DFT results

| Formula | Symmetry | Case | Theory | Magnetization M [μ_B/atom] |
|---|---|---|---|---|
| Ce3ZnN | P4/mmm | on the lattice of La3ZnN | LDA | 0.0 |
| KV₂Br₆ | No. 162 | ferromagnetic configuration | LDA | 0.6 |